r²SCAN+rVV10 with HSE06 band edges run on Ru(11-20)/single-layer PtS2 contact (remark: the sheet didn't stay whole; this method failed a lab check: a barrier's change between two contacts, against spectra) finished: n-SBH = 1.93 eV, p-SBH = 0.725 eV
r²SCAN run on amorphous Ta0.5Tm0.5O1.71N0.19 on 4H-SiC (remark: a learned potential made the glass) finished: insulator density = 8.53 g/cc, high-frequency dielectric constant of the insulator = 4.23
HSE06 with r²SCAN's spin-orbit shift run on 2D heterostructure MoTe2/Bi2Te2Se (remark: unreliable, as it has next to no gap) finished: computed band gap Eg of MoTe2 = 1.37 eV
r²SCAN+rVV10 run on cubic TaN(100)/Mo2B(101) interface finished: W_sep = 4.08 J m-2, minimum atom–atom distance between film and substrate = 2.05 angstrom, interfacial contact potential = -1.30 eV
r²SCAN+rVV10 run on AlSb(110)/MgSc2S4(110) interface finished: W_sep = 0.800 J m-2, minimum atom–atom distance between film and substrate = 2.26 angstrom, interface dipole = 0.918 eV
r²SCAN+rVV10 run on Cs2ZrCl6(100)/ScN(100) interface finished: W_sep = 0.222 J m-2, minimum atom–atom distance between film and substrate = 2.88 angstrom, interface dipole = -0.799 eV
r²SCAN run on Cr3Ru deposited on a-ZrO2 (remark: a learned potential made the glass; this method failed a lab check: effective work function on HfO₂) finished: EWF = 4.21 eV
r²SCAN+rVV10 run on Ga2Te5(101)/CdTe(100) interface finished: W_sep = 0.296 J m-2, minimum atom–atom distance between film and substrate = 2.64 angstrom, interface dipole = 0.0544 eV